Formula, Space group, System, Functional, Remark, Result
Ga₉Sb₈N, "P1, no. 1", -, r²SCAN, -, ρ 5.59 g/cm³; decomposition energy ΔE_d (compound minus competing phases) 125 meV/atom; energy of cohesion 2.97 eV/atom; electronic DOS g(E_F) 0.00 per eV per atom
Ta₂Ru₃, "I4/mmm, no. 139", -, r²SCAN, -, ρ 14.16 g/cm³; decomposition energy ΔE_d (compound minus competing phases) 102 meV/atom; energy of cohesion 7.24 eV/atom; electronic DOS g(E_F) 0.51 per eV per atom
Sc₂GeSe, "R3̄m, no. 166", -, r²SCAN+rVV10, -, bulk modulus 82 GPa
Mn₃WO₆, "R3̄, no. 148", -, HSE, -, formation energy -2.05 eV/atom
Ca₈In₃, "P1̄, no. 2", (001)-oriented surface, r²SCAN, "on the first side of (001), next to Ca and In", "E_FS(H₂ dissociation, adjacent fragments, r²SCAN) -0.62 eV"
PbGa₂O₅, "Cmcm, no. 63", -, HSE, -, magnetization M 0.00 μB/atom
Lu₁₅Bi₁₆TaO₄₈, "R3, no. 146", -, r²SCAN, -, magnetization M 0.00 μB/atom
SmAgZnP₂, "P3m1, no. 156", -, a search for surface states (r²SCAN), a learned potential puts a cut that couldn't be used 0.29 J/m² lower; 4f levels left out, theoretical band gap narrowing due to unoccupied surface states 0.00 eV; theoretical band gap narrowing due to occupied surface states 0.00 eV